Simulation summary

## InNZr$_{3}$ [Pm$\bar{3}$m, No. 221], uniaxially strained by -3% along [001], zero transverse strain
AM05 results
uniaxial normal stress (compression negative): -6.070 GPa